With LDA, we obtain for AlGaPSb (Pm) (1 + 1 superlattice) a formation energy of -0.27 eV per atom.

Calculations on Ga4PAsSb2 (Cm) with r²SCAN yield a volume of 25.1 Å³ per atom.

Calculations on a two-dimensional crystal of platinum disulfide (two layers, turned 180°, S over S) with rev-vdW-DF2 yield a theoretical smallest direct gap of 1.530 eV.

Calculations on CoNiCu2 (P3m1) with LDA yield a net magnetic moment of 0.52 μB per atom.

Calculations on CdHg$_2$Zn$_3$S$_6$ (No. 8) with MACE-MPA-0 (machine-learned potential) yield a bulk modulus of 57 GPa.

With LDA, we obtain for a two-dimensional crystal of tungsten diselenide (two layers, parallel, Se over W) (remark: doubtful) an ionization potential of 5.25 eV.

With GGA-PBEsol, we obtain for K$_2$PtC$_2$ (No. 164) (remark: doubtful) a hole mass (harmonic mean over directions) of 0.462 m_e.

With revPBE, we obtain for NaLiTi4O6 (P-3m1) (1 + 1 superlattice) (remark: doubtful: it includes the strain energy of another functional's geometry) a formation energy of -2.31 eV per atom.

Calculations on PbSnSTe (No. 160) with r²SCAN yield a formation energy of -0.45 eV per atom.

With r2SCAN+rVV10, we obtain for a sheet of PbBr2 (remark: doubtful: it includes the strain energy of another functional's geometry) a formation energy of -1.18 eV per atom.

With GGA-PBE, we obtain for LaGdPt2Bi2 (P-4m2) (1 + 1 superlattice) a theoretical band gap of 0.00 eV.

With GGA-PBE, we obtain for Ta$_3$AsP$_2$ (No. 44) a volume of 16.5 Å³ per atom.